Computed values

We ran r2SCAN+U on triclinic VZr9O20 in P1 and found that its site-projected magnetic moment of V is 0.80 μ_B. We ran DFT-r2SCAN on monoclinic CrAl2GaS6 in C2/c and found that its site-projected magnetic moment of Cr is 2.75 μ_B. When tetragonal RhOsEuSi2 in I-4m2 is calculated with DFT-r2SCAN, the site-projected magnetic moment of Eu is 6.68 μ_B and the site-projected magnetic moment of Os is -0.04 μ_B. When monoclinic VHf3S8 in C2/m is calculated with r2SCAN+rVV10, the site-projected magnetic moment of V is 1.06 μ_B. When tetragonal InRh4Fe3 in P4/mmm is calculated with DFT-r2SCAN, the site-projected magnetic moment of Rh is 0.87 μ_B. When hexagonal Ga3IrZr2 in P6_3/mmc is calculated with DFT-r2SCAN, the site-projected magnetic moment of Zr is 0.40 μ_B and the site-projected magnetic moment of Ir is 0.22 μ_B. We ran r2SCAN+rVV10 on tetragonal C16H40CuN14 in I4/m and found that its site-projected magnetic moment of Cu is 0.52 μ_B. When trigonal MoWCrO6 in P-31c is calculated with r2SCAN+U, the site-projected magnetic moment of Cr is 2.45 μ_B, the site-projected magnetic moment of W is 0.11 μ_B and the site-projected magnetic moment of Mo is 1.79 μ_B. When tetragonal OsNa4O5 in I4 is calculated with DFT-r2SCAN, the site-projected magnetic moment of Os is 0.80 μ_B. When EuOsIrSi2 in I-4m2 is calculated with DFT-r2SCAN, the site-projected magnetic moment of Eu is 6.67 μ_B and the site-projected magnetic moment of Os is -0.04 μ_B. When Na2AcPuSe4 in P2/m is calculated with r2SCAN+rVV10, the site-projected magnetic moment of Pu is 4.85 μ_B. We ran DFT-r2SCAN on cubic Cr4AlZnS8 in F-43m and found that its site-projected magnetic moment of Cr is 2.88 μ_B. When YTiSn in P4/nmm is calculated with DFT-r2SCAN, the site-projected magnetic moment of Y is -0.17 μ_B and the site-projected magnetic moment of Ti is 0.83 μ_B. When Eu2CuGe4O12 in P-1 is calculated with r2SCAN+U, the site-projected magnetic moment of Eu is 5.93 μ_B and the site-projected magnetic moment of Cu is 0.73 μ_B. When tetragonal Al2Ir2Co3Ti in P-4m2 is calculated with DFT-r2SCAN, the site-projected magnetic moment of Ti is -0.20 μ_B and the site-projected magnetic moment of Ir is 0.20 μ_B. When Nb5MnRu10B4 in P4/m is calculated with DFT-r2SCAN, the site-projected magnetic moment of Mn is 3.47 μ_B. When Li3PaU3S8 in R-3m is calculated with DFT-r2SCAN, the site-projected magnetic moment of Pa is 0.95 μ_B and the site-projected magnetic moment of U is 2.50 μ_B. When monoclinic PuOF2 in C2/c is calculated with r2SCAN+U, the site-projected magnetic moment of Pu is 3.57 μ_B and the site-projected magnetic moment of O is -0.06 μ_B. We ran DFT-r2SCAN on tetragonal IrRuCo2 in I-4m2 and found that its site-projected magnetic moment of Ru is 0.46 μ_B and its site-projected magnetic moment of Ir is 0.13 μ_B. We ran DFT-r2SCAN on tetragonal Ni2CoHf3 in P4/mmm and found that its site-projected magnetic moment of Co is 1.45 μ_B and its site-projected magnetic moment of Ni is -0.07 μ_B. When NaGeVS3 in P21/m is calculated with r2SCAN+rVV10, the site-projected magnetic moment of V is 1.72 μ_B. We ran DFT-r2SCAN on rhombohedral Al2Fe7Sc3 in R-3m and found that its site-projected magnetic moment of Al is -0.13 μ_B. We ran r2SCAN+U+rVV10 on CuMnI4 in I-4 and found that its site-projected magnetic moment of Cu is -0.28 μ_B, its site-projected magnetic moment of Mn is 4.45 μ_B and its site-projected magnetic moment of I is -0.08 μ_B. We ran r2SCAN+rVV10 on rhombohedral V3TiTe8 in R-3m and found that its site-projected magnetic moment of Ti is 0.15 μ_B and its site-projected magnetic moment of V is 1.58 μ_B. We ran r2SCAN+rVV10 on monoclinic C12H9GdN2O8 in Cc and found that its site-projected magnetic moment of Gd is 6.88 μ_B. We ran DFT-r2SCAN on tetragonal PdCa2SrBa in P4/mmm and found that its site-projected magnetic moment of Ba is 0.15 μ_B and its site-projected magnetic moment of Pd is 0.07 μ_B. When tetragonal Rh8Fe in I4/mmm is calculated with DFT-r2SCAN, the site-projected magnetic moment of Fe is 3.26 μ_B. We ran r2SCAN+rVV10 on monoclinic ReCu3Cl2F6 in C2/m and found that its site-projected magnetic moment of Re is 1.32 μ_B. When monoclinic MnCu2BaCl8 in C2/m is calculated with r2SCAN+U+rVV10, the site-projected magnetic moment of Cu is -0.56 μ_B and the site-projected magnetic moment of Mn is 4.35 μ_B. We ran r2SCAN+rVV10 on cubic Cs2LiCmCl6 in Fm-3m and found that its Cm magnetic moment is 6.65 μ_B. When orthorhombic CuPtPd2 in Cmcm is calculated with DFT-r2SCAN, the site-projected magnetic moment of Pd is 0.18 μ_B, the site-projected magnetic moment of Pt is 0.26 μ_B and the site-projected magnetic moment of Cu is 0.04 μ_B. We ran r2SCAN+U+rVV10 on triclinic TiGaIn2Br6 in P-1 and found that its site-projected magnetic moment of Ti is 0.88 μ_B.